Sc2AgIn intermetallic in P4/mmm, at 1 GPa / DFT-LDA / lowest q = 0 optical phonon frequency ν_opt (minus sign if imaginary): 97.35 cm^-1
CGeV2 in R-3m / DFT-LDA / near-Fermi-level density of states (DOS, window half-width ≈ 0.2 eV): 0.941 states/eV per atom / average band velocity magnitude at EF: 3.247 10⁵ m/s
O4SiZn2 in I-42m / mBJ / harmonic mean of the directional hole effective masses: 2.157 m_e
Mg6IrRh2Cu3 intermetallic in C2/m, at 12 GPa / HSE06 hybrid DFT / volume: 13.6 A^3/atom